Within r2SCAN meta-GGA, AgIn3P2Te2 (P-4m2, No. 115) (remark: doubtful) is found to have a mh* (harmonic average over directions) of 0.123 m_0.

YNi2Si2 (I4/mmm, No. 139) ((110) in-plane biaxial strain of -1%) was studied in DFT-LDA, where its calculated band gap equals 0.0 eV.

Na2CdZn3AlGaTe8 (P1) was studied in r2SCAN meta-GGA (remark: without LO-TO splitting), where its highest phonon wavenumber at q = 0 (without LO–TO splitting) equals 313 cm-1.

Al6P5As (P3m1) (at 0.5 GPa) was studied in r2SCAN meta-GGA, where its ΔV/V equals -0.557 %.

Within HSE06 hybrid DFT, B19 VPt (Pmma) is found to have a near-Fermi-level density of states (DOS, window half-width ≈ 0.2 eV) of 0.743 states/eV per atom and an avg. Fermi velocity vF of 4.156 10⁵ m/s.

Within r2SCAN meta-GGA, CuGaSn2O6 (R3, No. 146) is found to have a calculated band gap of 0.0 eV.

Within HSE06 hybrid DFT, LaLuCu2O2Te2 (P4mm, No. 99) is found to have a V/N of 19 Å³/atom.

K2RbPS4 (I-42m, No. 121) was studied in SOGGA (remark: without LO-TO splitting), where its highest phonon wavenumber at q = 0 (without LO–TO splitting) equals 533 cm-1.